Calculated properties

With r2SCAN+SOC, we obtain for a sheet of PbF4 a hole effective mass (harmonic mean over directions) of 1.921 m_0. With r2SCAN, we obtain for BaSc2TiO6 (barium scandium titanium oxide) (R32) (remark: doubtful) a hole effective mass (harmonic mean over directions) of 1.621 m_0. With optB88-vdW, we obtain for K2BiCPO7 (P21/m) a hole effective mass (harmonic mean over directions) of 1.512 m_0. With r2SCAN, we obtain for Ca4PdO6 (R-3c) (-3.6% biaxial strain in the (0001) plane) a hole effective mass (harmonic mean over directions) of 1.867 m_0, a strain energy Es of 25.49 meV per atom and a half-trace of the in-plane stress tensor (compression negative) of -9.132 GPa. Calculations on MgSnO2 (magnesium tin oxide) (P4mm) (under 6 GPa pressure) with PBEsol+D3 yield a hole effective mass (harmonic mean over directions) of 0.467 m_0. With PBEsol, we obtain for Ba2ZnTeO6 (Fm-3m) (ε_biax = +2% in the (001) plane) (remark: doubtful) a hole effective mass (harmonic mean over directions) of 1.122 m_0. With r2SCAN+rVV10, we obtain for ZrSiC2 (P63mc) a hole effective mass (harmonic mean over directions) of 0.906 m_0. With LAK, we obtain for In2BAlN4 (I-4) a hole effective mass (harmonic mean over directions) of 1.144 m_0. Calculations on BaAlSiH (P3m1) (ε_biax = +0.5% in the (0001) plane) with rSCAN (remark: doubtful) yield a hole effective mass (harmonic mean over directions) of 0.820 m_0. Calculations on AlF3 (Pm-3m) (-2% biaxial strain in the (001) plane) with r2SCAN (remark: doubtful) yield a hole effective mass (harmonic mean over directions) of 2.209 m_0. With PBEsol, we obtain for Ba2SrTi3O9 (P4mm) (+0.8% biaxial strain in the (001) plane) a hole effective mass (harmonic mean over directions) of 1.227 m_0. With PBEsol, we obtain for In3Al4P3As4 (R3m) (+1.6% biaxial strain in the (0001) plane, other dimensions held) a hole effective mass (harmonic mean over directions) of 0.208 m_0, a strain energy Es of 6.171 meV per atom and a half-trace of the in-plane stress tensor (compression negative) of 2.518 GPa. With LDA, we obtain for a sheet of GeSSe (on the lattice of SnSSe) (remark: doubtful: the gap is so narrow that the bands may be inverted) a hole effective mass (harmonic mean over directions) of 0.426 m_0. Calculations on ZrTi2SnO8 (zirconium titanium tin oxide) (Imm2) with PBE yield a hole effective mass (harmonic mean over directions) of 2.107 m_0. Calculations on ordered Hf0.25Ti0.75O2 (C222) (ε_[010] = +1.2%, uniaxial) with LDA (remark: doubtful) yield a hole effective mass (harmonic mean over directions) of 2.535 m_0. With GLLB-SC, we obtain for Cu4TiS4 (copper titanium sulfide) (I-42m) a hole effective mass (harmonic mean over directions) of 1.211 m_0. With PBEsol, we obtain for HfGeSi2O8 (I-4m2) (+2% (110) biaxial strain, out-of-plane dimension fixed) a hole effective mass (harmonic mean over directions) of 1.949 m_0, a strain energy Es of 11.75 meV per atom and a half-trace of the in-plane stress tensor (compression negative) of 9.387 GPa. With GFN1-xTB (tight binding), we obtain for a sheet of WMoSe4 (+2% biaxial strain in its plane) (remark: doubtful) a hole effective mass (harmonic mean over directions) of 0.937 m_0. With PBE+D3(BJ), we obtain for ZnSiN2 (R3m) a hole effective mass (harmonic mean over directions) of 0.574 m_0, a G_VRH of 91.85 GPa, a polycrystalline Young's modulus (Hill) of 235.5 GPa, an elastic constant C11 of 327.1 GPa and an elastic constant C12 of 115.9 GPa. With PBE+D3(BJ), we obtain for ordered In0.75Ga0.25Se0.75S0.25 (P3m1) (ε_biax = -0.75% in the (0001) plane) a hole effective mass (harmonic mean over directions) of 0.204 m_0, a strain energy Es of 0.853 meV per atom and a half-trace of the in-plane stress tensor (compression negative) of -0.640 GPa. Calculations on ScAlN2 (Pm) with PBE yield a hole effective mass (harmonic mean over directions) of 0.470 m_0. With PBEsol, we obtain for CaYScTe2Se2 (P2/m) a hole effective mass (harmonic mean over directions) of 0.264 m_0. Calculations on cadmium metastannate (CdSnO3) (C2/m) with PBEsol (remark: doubtful) yield a hole effective mass (harmonic mean over directions) of 2.643 m_0. Calculations on CaMg2AsBi (P3m1) with PBEsol yield a hole effective mass (harmonic mean over directions) of 0.175 m_0, a G_VRH of 29.05 GPa, a polycrystalline Young's modulus (Hill) of 71.61 GPa, an elastic constant C11 of 84.42 GPa and an elastic constant C12 of 31.66 GPa.